DFT results

clean RuAl(110), surface Ru atom (bonded to H, 6 Al and 4 Ru, and to C and Pt of the adsorbate; 0.2 Å above the adsorbate-free surface's top heavy atom) beside reacted Pt(MeCp)Me3 (split into C8H12Pt (on Al and Ru), CH3 (on Al and Ru) and H (on Ru)), θ = 1.00 nm⁻² by RPBE ΔSCF on r2SCAN+rVV10 geometries (remark: its lab check passed, but had no case like this; its calibration, in a metal, may not carry over; other products may be lower) -> core-level Ru 3d5/2 binding energy (from the Fermi level, calibrated to one measured line) 279.28 eV
(0001) surface of ruthenium with every fcc hollow occupied by one hydrogen atom, surface Ru atom (bonded to 3 H and 9 Ru, and to C of the adsorbate; level with the adsorbate-free surface's top heavy atom) beside intact adsorbed 3-hexyne, θ = 0.99 nm⁻² by r2SCAN ΔSCF on r2SCAN+rVV10 geometries (remark: its lab check passed, but had no case like this; at best metastable, as a reacted form is lower; a bond of the surface opens) -> core-level Ru 3d5/2 binding energy (from the Fermi level, calibrated to one measured line) 279.86 eV, core-level Ru 3d5/2 binding-energy shift (relative to the substrate's own line) -0.14 eV, initial-state part of the Ru 3d5/2 shift (relative to the substrate's own line) -0.07 eV, final-state (screening) part of the Ru 3d5/2 shift (relative to the substrate's own line) -0.07 eV